{"formula": "Be2Br3Cl", "sg": "P1", "xc": "HSE06+D3", "length of lattice vector a [angstrom]": 5.445, "cell length b [angstrom]": 5.656, "cell length c [angstrom]": 6.640, "volumetric mass density [g cm⁻³]": 2.954, "average nearest-neighbor distance [angstrom]": 2.101, "mean bond length at the Cl site for 2-fold coordination [angstrom]": 2.019}